[PBEsol] (110)-oriented Ca3SnSe4 surface (P4/mmm), 14.7 Å film: surface energy = 0.40 J/m^2
[WC] (110)-oriented In2Ge surface (Fm-3m), 11.9 Å film (remark: doubtful: it includes the strain energy of another functional's geometry): surface energy = 0.52 J/m^2
[HSE06] (010)-oriented SrTlO2Br surface (P21/m), 4.4 Å film: surface energy = 0.33 J/m^2
[r2SCAN+SOC] (010)-oriented IrSn4 surface (Ccce), 17.2 Å film (remark: doubtful: it includes the strain energy of another functional's geometry): surface energy = 0.66 J/m^2